First-principles data

intermetallic NbZn2Al [P4/mmm]
functional: rMS-RPBEl
cell volume per atom: 15 Å^3/atom

intermetallic BeNbOsGa [F-43m]
functional: PBEsol
cell volume per atom: 14 Å^3/atom

elpasolite CABB
functional: HSE06
cell volume per atom: 37 Å^3/atom

MgLa2SnO6 [R-3]
functional: HSE06
cell volume per atom: 13 Å^3/atom